Calculated properties

Within HSE, InZnAs2 (No. 10) (at the lattice parameters of InAuAs2) is found to have a density of states within about 0.2 eV of the Fermi level of 0.380 states/eV per atom and a mean Fermi velocity of 7.517 10⁵ m/s.
Within revTPSS, RbPbSbBr2Cl4 (No. 5) (remark: doubtful: it includes the strain energy of another functional's geometry) is found to have an energy of mixing from RbPbSbCl6 and RbPbSbBr6 in the P312 structure of -0.478 meV/atom.
Within HSE06+D3, phosphorus(III) chloride (PCl3) (No. 173) (external pressure of 1 GPa) is found to have a change in volume of -14.58 %.
NaNbS3 (No. 38) was studied in GGA-PBEsol, where its energy of formation equals -0.89 eV/atom.
RhCu2Al (No. 216) was studied in HSE, where its volume equals 12.7 Å³/atom.
NiCuAl2 (No. 160) was studied in r²SCAN, where its volume equals 13.1 Å³/atom.
silicon(IV) oxide (SiO2) (No. 4) (external pressure of 16 GPa) was studied in SCAN+rVV10, where its theoretical band gap equals 6.71 eV. Experiment gives SiO2 (quartz, P3121) at ambient pressure a band gap of 9.0 eV (approximate).
Within PET-OMAD-S (machine-learned potential), ordered AlP0.2Sb0.8 (No. 82) ((001) in-plane biaxial strain of -2.4%) is found to have a volume of 26.4 Å³/atom.
Ti3N (R-3c) was studied in HSE, where its energy of formation equals -1.06 eV/atom.
LuRhH6 (No. 166) was studied in LDA (remark: without LO-TO splitting), where its top optical phonon equals 2007 cm-1.
Y3PdZn2 (P-3m1) was studied in GGA-PBEsol, where its volume equals 21.4 Å³/atom.
Within r²SCAN, zinc orthosilicate (Zn2SiO4) (No. 164) (remark: without LO-TO splitting) is found to have a top optical phonon of 941 cm-1.
Ag3TaSSe3 (No. 160) was studied in PET-MAD-S 1.6+D3(BJ) (machine-learned potential), where its volume equals 28.7 Å³/atom.
Within r2SCAN+rVV10, Sc4Ag4Al3Ga (No. 44) (remark: doubtful: the cell and its end members may not have kept one structure) is found to have an energy of mixing from ScAgGa and ScAgAl in the P-6m2 structure of -1.219 meV/atom.
Within SOGGA, Na2GeN2 (No. 139) ((100) in-plane biaxial strain of +1.5%) is found to have a theoretical smallest direct gap of 0.461 eV.
LaPtIrP2 (I-4m2) was studied in vdW-DF2, where its volume equals 20.1 Å³/atom.